formula  space group  theory  bare plasma frequency ωpl [eV]  vF,rms [×10⁵ m/s]  interconnect figure of merit ρλ [×10⁻¹⁶ Ω m²]  minimum plasma frequency [eV]  maximum plasma frequency [eV]  product of resistivity and electron mean free path along the most favourable axis [×10⁻¹⁶ Ω m²]
IrSrSi  Cmce  r2SCAN meta-GGA  3.13  5.83  30.3  0.85  3.96  19.3
SmMgIn  P-62m  r2SCAN meta-GGA  1.50  4.30  101  1.09  2.08  54.4
Co3Hf2Mg  P4/mmm  r2SCAN meta-GGA  3.31  3.61  20.0  1.88  3.83  15.1
Au8AgGe2  C2/m  r2SCAN meta-GGA  4.93  7.37  15.9  4.49  5.17  14.9
HfCuBa2Se5  Cmc21  r2SCAN+rVV10  1.52  2.35  52.4  0.59  2.22  26.1
AuZn12Ga6  R-3  r2SCAN meta-GGA  4.49  6.61  17.7  4.27  4.60  16.8
In2SnSbTe4  P2/m  r2SCAN+rVV10  3.87  6.88  24.0  3.80  3.96  23.3
Al5La  P6/mmm  r2SCAN meta-GGA  5.88  7.34  11.3  5.67  6.28  9.94
CeNi2P2  I4/mmm  r2SCAN meta-GGA  2.66  2.96  21.7  2.56  2.84  21.0
MgRh5  Cm  r2SCAN meta-GGA  4.10  2.77  9.24  2.78  5.61  5.51
Ag3NiY2  Pmm2  r2SCAN meta-GGA  4.55  4.89  12.6  3.40  5.28  9.68
ZnCo2CrN  P4/mmm  r2SCAN meta-GGA  3.00  2.77  17.7  2.28  4.08  9.07
In3Hf2  P4/m  r2SCAN meta-GGA  3.68  4.95  19.3  2.98  3.99  17.7
SrAg2RhF8  P2/m  r2SCAN meta-GGA  0.97  1.13  65.2  0.73  1.13  53.1
In2Zn2Ca2Sr  R-3m  r2SCAN meta-GGA  2.57  4.62  36.3  2.20  2.74  31.7
Ir3Zr2Si5  Ibam  r2SCAN meta-GGA  2.51  4.12  34.9  1.78  3.22  22.8
FeCr8V2  C2/m  r2SCAN meta-GGA  2.31  2.43  26.2  1.88  2.76  17.2
RuU2C2  I4/mmm  r2SCAN meta-GGA  2.95  3.58  22.3  0.65  3.58  15.2
MgNiRh4Al2  P4/mmm  r2SCAN meta-GGA  4.21  5.90  20.3  4.00  4.32  19.3
Ag9Cu  Pmmm  r2SCAN meta-GGA  8.67  13.6  9.20  8.41  8.87  8.89
YLa3  Cmmm  r2SCAN meta-GGA  3.61  3.44  14.0  3.38  3.87  12.7
ZnMgCa2N  P4/mmm  r2SCAN meta-GGA  3.21  4.53  23.6  2.77  3.95  15.5
Sc6Ru5Ge  Immm  r2SCAN meta-GGA  3.93  5.65  18.9  2.78  5.25  11.4
InIr2Si  P2/m  r2SCAN meta-GGA  5.91  10.5  15.1  5.25  6.84  11.4